Calculated properties

Cs3Pr2PmS6 in C2/m, Pr on the Pm site (Pr_{Pm}) / r2SCAN+rVV10 with HSE06 band edges / unpaired electrons outside 4f shells (charge +1): 1 / unpaired electrons outside 4f shells (charge 0): 0.00
Ni0.333Cu0.667Nb2O6 in Pbcn, random alloy / r2SCAN+U / mean nearest neighbour distances (Ni–O): 2.07 Å / mean nearest neighbour distances (Cu–O): 2.08 Å
cubic zinc sulfide, C incorporated on the S sublattice (C_{S}) / DD-RSH-CAM (remark: further charges may be stable) / zero phonon line (electron capture at charge 0): 2.47 eV / relaxation energy (electron capture at charge 0): 0.76 eV / mean phonon energy (electron capture at charge 0): 24 meV / lower bound on the Huang Rhys factor (electron capture at charge 0): 31.9 / classical barrier to nonradiative capture (electron capture at charge 0): 0.96 eV / emission peak if radiative (electron capture at charge 0): 1.71 eV
4H-silicon carbide, As–As complex (As_{Si}–As_{Si}) / DFT (r2SCAN) / lowest energy found relative to the nearest pair (charge +2, 4.36 Å apart): -0.16 eV